Simulation summary

We ran rMS-RPBEl on hexagonal Bi2 Hf6 Sn1 in P-62m, hexagonal (42% unlike-species pairs, P-62m ordering) and found that its mean density of states in a window of roughly ±0.4 eV centred on EF is 0.654 states/eV per atom.

When rhombohedral Hf1 S3 Sr1 in R-3, rhombohedral is calculated with PBEsol, the electron effective mass is 0.80 m0.

We ran PBEsol on tetragonal Al1 Cu1 Hg2 Se4 in I-42m, tetragonal and found that its modulus of rigidity (Hill average) is 19.71 GPa, its VRH Young's modulus is 53.32 GPa, its elastic stiffness coefficient c11 is 75.58 GPa, its elastic stiffness coefficient c12 is 51.28 GPa, its elastic stiffness coefficient c13 is 53.20 GPa and its elastic stiffness coefficient c33 is 77.59 GPa.

We ran PBEsol on UBi2O6 in P-3m1 (+2% biaxial strain in the (0001) plane) and found that its V/N is 14.0 Å^3/atom.

When monoclinic Cr3 Ni1 P4 in Pm, monoclinic is calculated with PBEsol+DMFT, the maximum long-time d-shell magnetic moment in the paramagnetic phase is 0.804 μB, the largest equal-time local magnetic moment of any d shell is 2.046 μB and the effective mass enhancement is 1.629.

When monoclinic Mo5 Ru2 in C2/m, monoclinic is calculated with HSE06 (remark: doubtful: it includes the strain energy of another functional's geometry), the ΔEf is 0.27 eV atom⁻¹.

When PdSi in Pm-3m (at 3 GPa) is calculated with HSE12, the calculated energy gap is 0.00 eV. Measurements on PdSi (B31, Pnma) at ambient pressure find a band gap of 0 eV (a metal, no gap).

We ran PET-MAD-S 1.6 (machine-learned potential) on tetragonal As4 Mg2 Si1 Sn1 in I-4, tetragonal (+2% biaxial strain parallel to (100), zero out-of-plane strain) and found that its energy relative to the unstrained structure is 7.592 meV per atom and its half-trace of the in-plane stress tensor (compression negative) is 2.275 GPa.

We ran PBEsol on rhombohedral Mn2 S3 in R-3c, rhombohedral and found that its cell length a is 5.686 Å, its lattice parameter c is 15.54 Å, its volumetric mass density is 4.718 g/cc and its mean NN distance is 2.271 Å.

We ran HSE06 on Ag2CdSiS2Se2 in C2 (+1.6% biaxial strain in the (001) plane) and found that its calculated Eg (direct) is 1.880 eV and its median optical transition energy E_med is 6.494 eV.

We ran r²SCAN on tetragonal Ba1 Nd1 O5 V2 in P4/mmm, tetragonal (same cell size and shape as BaNdMn2O5) (remark: doubtful: the cell isn't fully relaxed) and found that its net spin moment is 0.87 μ_B/atom.

When rhombohedral Os7 W6 in R-3m, rhombohedral (same cell size and shape as W6Fe7) is calculated with HSE06, the calculated energy gap is 0.00 eV.

We ran OFR2 on tetragonal Au1 Co1 Sn1 in I4/mmm, tetragonal (remark: doubtful: it includes the strain energy of another functional's geometry) and found that its ΔEf is 0.06 eV atom⁻¹.

We ran optB88-vdW on InPTe in C2/m (remark: without LO-TO splitting) and found that its highest-frequency Γ mode without LO–TO splitting is 326 1/cm.

We ran PBEsol on rhombohedral Sc8 Se3 Sn4 Te1 in R-3m, rhombohedral and found that its min. optical phonon freq. at Γ (imag. as negative) is 44.14 1/cm.

We ran HSE06 on B2 RuAl in Pm-3m, cubic (+1.6% (110) biaxial strain) and found that its mean density of states in a window of roughly ±0.2 eV centred on EF is 0.638 states/eV per atom, its average electron speed at the Fermi level is 6.601 10⁵ m/s, its energy relative to the unstrained structure is 9.038 meV per atom and its half-trace of the in-plane stress tensor (compression negative) is 6.556 GPa.

When Cs2TcFCl5 in I4mm is calculated with TASK, the mean density of states in a window of roughly ±0.2 eV centred on EF is 1.669 states/eV per atom.

When monoclinic Hf3 Pt1 S2 Se6 in P2/m, monoclinic (ε_[010] = +1%, uniaxial) is calculated with vdW-DF-cx, the calculated energy gap is 0.22 eV.

We ran r²SCAN on tetragonal Ga7 Ni2 Sc1 in I4/mmm, tetragonal (same cell size and shape as ScPt2Ga7) and found that its mean NN distance is 2.574 Å and its mean Ni-site bond distance (CN = 8) is 2.519 Å.

When rhombohedral C1 Si8 Sn1 in R3m, rhombohedral is calculated with HSEsol, the V/N is 19.0 Å^3/atom.

We ran PBEsol on trigonal Cu3 Mo4 Ni3 in P3m1, trigonal and found that its ΔEf is 0.22 eV atom⁻¹.

When tetragonal Ge1 Si1 Ti2 V2 in I4mm, tetragonal (same cell size and shape as Hf2V2SiGe) is calculated with r²SCAN, the mean NN distance is 2.639 Å and the average first-shell bond length around the Ti site is 2.919 Å.

We ran PBEsol on orthorhombic Ge3 Se3 Sn1 Te1 in Amm2, orthorhombic (remark: without LO-TO splitting) and found that its highest-frequency Γ mode without LO–TO splitting is 186 1/cm.

We ran PBEsol+D3 on trigonal Hg1 Mg5 Se4 Te2 in P3m1, trigonal and found that its electron effective mass is 0.13 m0.